DFT results

We ran r2SCAN+U on VMnLiF6 in P42nm and found that its specific heat capacity at constant volume c_V (T = 298 K) is 0.833 J g⁻¹ K⁻¹. We ran HSE06 + SOC on free carriers (electrons) in ZrAgF5 in Immm and found that its 900 K Seebeck coefficient when doped to 1e+18 carriers per cubic centimeter is -676 uV/K, its 900 K Seebeck coefficient when doped to 1e+19 carriers per cubic centimeter is -480 uV/K, its 900 K Seebeck coefficient when doped to 1e+20 carriers per cubic centimeter is -297 uV/K and its 900 K Seebeck coefficient when doped to 1e+21 carriers per cubic centimeter is -179 uV/K. When the S 2p3/2 XPS peak of wurtzite zinc(II) sulfide in P63mc is calculated with HSE, the core-level-to-VBM binding energy difference is 160.32 eV. When ruthenium monoboride (RuB) in Immm is calculated with r²SCAN, the average self-force constant of Ru is 326 N/m and the average self-force constant of B is 208 N/m. When free carriers (electrons) in lithium hexafluoroarsenate(V) (LiAsF6) in R-3 is calculated with r2SCAN + SOC, the maximum power factor per unit relaxation time (PF/τ) at 300 K is 4.3 ×10¹⁰ W/(m K² s), the maximum power factor per unit relaxation time (PF/τ) at 600 K is 11 ×10¹⁰ W/(m K² s) and the maximum power factor per unit relaxation time (PF/τ) at 900 K is 19 ×10¹⁰ W/(m K² s). When MgAgF3 in Pnma is calculated with HSE, the optical permittivity ε_opt is 2.45, the refractive index (RI) is 1.56, the birefringence is 0.004, the sub-bandgap reflectance is 0.048 and the electronic polarizability is 4.63 Å³ per formula unit. When MoSrSbO6 in P-31c is calculated with r2SCAN+U, the √⟨u_c²⟩ of O at 298 K is 0.099 Å and the rms displacement of O perpendicular to c at 298 K is 0.097 Å. We ran r²SCAN on Heusler AlTaNi2 and found that its average frequency weighted by the Ni partial VDOS is 134 cm⁻¹, its average frequency weighted by the Ta partial VDOS is 132 cm⁻¹ and its average frequency weighted by the Al partial VDOS is 299 cm⁻¹. When Bi2Sb2S3 in R-3m is calculated with HSE06 + SOC, the Seebeck coefficient S of the undoped material at 300 K is -19 uV/K, the Seebeck coefficient S of the undoped material at 600 K is -21 uV/K and the Seebeck coefficient S of the undoped material at 900 K is -36 uV/K. We ran HSE06 + SOC on free carriers (electrons) in barium titanium selenide (BaTiSe3) in P63/mmc and found that its 900 K Seebeck coefficient when doped to 1e+18 carriers per cubic centimeter is -11 uV/K, its 900 K Seebeck coefficient when doped to 1e+19 carriers per cubic centimeter is -15 uV/K, its 900 K Seebeck coefficient when doped to 1e+20 carriers per cubic centimeter is -47 uV/K and its 900 K Seebeck coefficient when doped to 1e+21 carriers per cubic centimeter is -64 uV/K. When Ta2Ti3C4 in C2/m is calculated with r²SCAN, the rms vibrational amplitude of titanium along a single axis at T = 0 K is 0.036 Å, the rms vibrational amplitude of tantalum along a single axis at T = 0 K is 0.026 Å and the rms vibrational amplitude of carbon along a single axis at T = 0 K is 0.049 Å. When Co21Ge2B6 in Fm-3m is calculated with r²SCAN (remark: without LO-TO splitting), the maximum zone-center phonon frequency (no LO-TO splitting) is 581 cm⁻¹. When holes in trigonal BaSi2 in P-3m1 is calculated with r2SCAN + SOC (remark: The undoped crystal's own electrons and holes change the coefficient by 10 μV/K or more up to 10²¹ per cm³ at 300 K, up to 10²¹ at 600 K and up to 10²¹ at 900 K, and the second set's often at heavier doping and lower temperature too. Those values, of which some even have their sign reversed, hang on the overlap, and on giving electrons and holes the same relaxation time. r2SCAN can close a real gap. HSE06 gives these bands no gap), the 900 K Seebeck coefficient when doped to 1e+18 carriers per cubic centimeter is -7 uV/K, the 900 K Seebeck coefficient when doped to 1e+19 carriers per cubic centimeter is -7 uV/K, the 900 K Seebeck coefficient when doped to 1e+20 carriers per cubic centimeter is -6 uV/K and the 900 K Seebeck coefficient when doped to 1e+21 carriers per cubic centimeter is -3 uV/K. When ZnMg2O3 in Cc is calculated with r²SCAN, the refractive index for light polarized at θ = 67° from z and φ = 0° from x is 1.790, the n_b is 1.790 and the refractive index for light polarized at θ = 23° from z and φ = 180° from x is 1.798. When Zn2Ge3O8 in P4332 is calculated with r²SCAN, the rms vibrational amplitude of zinc along a single axis at T = 0 K is 0.040 Å, the rms vibrational amplitude of germanium along a single axis at T = 0 K is 0.034 Å and the rms vibrational amplitude of oxygen along a single axis at T = 0 K is 0.051 Å. When positive charge carriers (holes) in double perovskite UMgBa2O6 is calculated with HSE06 + SOC (remark: The holes are so heavy that they may hop rather than move in bands, which the calculation assumes), the 600 K Seebeck coefficient when doped to 1e+18 carriers per cubic centimeter is 842 uV/K, the 600 K Seebeck coefficient when doped to 1e+19 carriers per cubic centimeter is 644 uV/K, the 600 K Seebeck coefficient when doped to 1e+20 carriers per cubic centimeter is 445 uV/K and the 600 K Seebeck coefficient when doped to 1e+21 carriers per cubic centimeter is 243 uV/K. We ran r2SCAN+rVV10 on molybdenum sulfoselenide (MoSeS) in P-3m1 (at 300 K) and found that its frequency at which the normalised accumulated lattice thermal conductivity for 100 nm crystallites reaches 50% is 100 cm⁻¹ and its frequency at which the normalised accumulated lattice thermal conductivity for 100 nm crystallites reaches 90% is 158 cm⁻¹. We ran HSE06 + SOC on positive charge carriers (holes) in Ca2Mg(PO4)2·2H2O in P-1 and found that its maximum power factor per unit relaxation time (PF/τ) at 300 K is 6.8 ×10¹⁰ W/(m K² s), its maximum power factor per unit relaxation time (PF/τ) at 600 K is 11 ×10¹⁰ W/(m K² s) and its maximum power factor per unit relaxation time (PF/τ) at 900 K is 14 ×10¹⁰ W/(m K² s). When chromous oxide (CrO) in Cccm (at 600 K) is calculated with r2SCAN+U, the frequency at which the normalised accumulated lattice thermal conductivity for 100 nm crystallites reaches 50% is 116 cm⁻¹ and the frequency at which the normalised accumulated lattice thermal conductivity for 100 nm crystallites reaches 90% is 271 cm⁻¹. When bismuth trisulfide (Bi2S3) in C2/m is calculated with r2SCAN+rVV10 (remark: without LO-TO splitting), the maximum zone-center phonon frequency (no LO-TO splitting) is 292 cm⁻¹. We ran HSE06 + SOC on chalcopyrite BeGeAs2 and found that its intrinsic charge-carrier density (n_i, 600 K) is 3e+14 cm⁻³ and its intrinsic charge-carrier density (n_i, 900 K) is 3.1e+16 cm⁻³. When positive charge carriers (holes) in Cu2Y2O2TeSe in P4mm is calculated with HSE06 + SOC, the 600 K Seebeck coefficient when doped to 1e+18 carriers per cubic centimeter is 656 uV/K, the 600 K Seebeck coefficient when doped to 1e+19 carriers per cubic centimeter is 461 uV/K, the 600 K Seebeck coefficient when doped to 1e+20 carriers per cubic centimeter is 285 uV/K and the 600 K Seebeck coefficient when doped to 1e+21 carriers per cubic centimeter is 135 uV/K. When holes in Ba3SeS2 in Immm is calculated with r2SCAN + SOC, the 600 K Seebeck coefficient when doped to 1e+18 carriers per cubic centimeter is 723 uV/K, the 600 K Seebeck coefficient when doped to 1e+19 carriers per cubic centimeter is 525 uV/K, the 600 K Seebeck coefficient when doped to 1e+20 carriers per cubic centimeter is 331 uV/K and the 600 K Seebeck coefficient when doped to 1e+21 carriers per cubic centimeter is 154 uV/K. We ran r²SCAN on SrSiP2 in I-42d (remark: signs depend on the cell's orientation) and found that its piezoelectric matrix element d14 (strain-charge form) is 11.6 pC/N and its piezoelectric matrix element d36 (strain-charge form) is 72.2 pC/N.